Compound & Symmetry & Case & Functional & Remark & ΔE_sub [eV] \\
\hline
Si4CGe3 & R3m & Co at the Si position (next to 1 C), on 1 of 16 sublattice sites & revTPSS & doubtful: it includes the strain energy of another functional's geometry & 1.3 \\
TiNbSi2 & Immm & Hf at the Nb position, on 1 of 8 sublattice sites & DFT (PBE) & - & 0.1 \\
wurtzite SiGe & P63mc & S substituting for Ge, 1 in 18 & r2SCAN meta-GGA & doubtful: it includes the strain energy of another functional's geometry & 1.6 \\
ScGeSbTe4 & R3m & Li at the Ge position, on 1 of 4 sublattice sites & rev-vdW-DF2 & - & -0.8 \\
ordered Ga0.5Al0.5P & Pmc2_1 & C at the P position (site 1 of 2), on 1 of 16 sublattice sites & r2SCAN meta-GGA & - & 2.7 \\
ordered Hf0.5Zr0.5O2 & I4_1/a & Y at the Zr position, on 1 of 4 sublattice sites & WC & doubtful: it includes the strain energy of another functional's geometry & 2.3 \\
Li2TaNbO6 & R3 & Hg at the Li position (site 1 of 2), on 1 of 8 sublattice sites & LAK & doubtful: it includes the strain energy of another functional's geometry & 6.6 \\
AlTaO4 & Cmmm & Zn substituting for Al, 1 in 4 & SevenNet-0 (machine-learned potential) & - & 5.4 \\
CoNiSi4 & P4/mmm & Pt at the Ni position, on 1 of 4 sublattice sites & DFT (PBE) & - & 0.2 \\
ordered In0.5Al0.5N & I-42d & Ga at the Al position, on 1 of 10 sublattice sites & PBE+D3(BJ) & doubtful: it includes the strain energy of another functional's geometry & 1.9 \\
zinc-blende HgSe & F-43m & As substituting for Se, 1 in 16 & DFT (PBEsol) & - & 1.0 \\
Zn2HfO4 & I4_1/amd & N at the O position, on 1 of 16 sublattice sites & DFT-LDA & doubtful: it includes the strain energy of another functional's geometry & 4.8 \\
ordered SnS1.25Se0.75 & P1 & Sb at the Se position (site 1 of 3), on 1 of 6 sublattice sites & rev-vdW-DF2 & doubtful: it includes the strain energy of another functional's geometry & 1.3 \\
MoSi2-type Hf2Cu & I4/mmm & Sc at the Hf position, on 1 of 18 sublattice sites & DFT (PBE) & - & 0.0 \\
layered hexagonal AlN & - & O at the N position, on 1 of 24 sublattice sites & WC & doubtful: it includes the strain energy of another functional's geometry & 0.7 \\
SnSi5 & P3m1 & As at the Si position (site 2 of 5), on 1 of 20 sublattice sites & DFT (PBE) & - & 0.3 \\
SnPtS3Se & Pm & Ti at the Sn position, on 1 of 4 sublattice sites & DFT-LDA & doubtful: it includes the strain energy of another functional's geometry & -2.1 \\
Si7Ge & P-43m & Sb substituting for Ge, 1 in 4 & TPSS & doubtful: it includes the strain energy of another functional's geometry & 1.0 \\
ordered InP0.8As0.2 & Cm & Ge at the P position (site 3 of 4), on 1 of 12 sublattice sites & PET-OMat-S (machine-learned potential) & - & 1.2 \\
GaAlNP & R3m & Ge at the Al position, on 1 of 7 sublattice sites & r2SCAN meta-GGA & - & 1.5 \\
SnGe2O6 & C2/c & Bi at the Sn position, on 1 of 4 sublattice sites & RPBE & doubtful: it includes the strain energy of another functional's geometry & 1.9 \\
RuIrO4 & P-42_1m & Al at the Ru position, on 1 of 4 sublattice sites & DFT (PBEsol) & - & -4.5 \\
Li2Fe2PAs & P4mm & O at the P position, on 1 of 4 sublattice sites & DFT (PBE) & - & 0.1 \\
In5AlN6 & P3m1 & Si at the In position (site 1 of 5), on 1 of 15 sublattice sites & DFT-LDA & doubtful: it includes the strain energy of another functional's geometry & -2.5 \\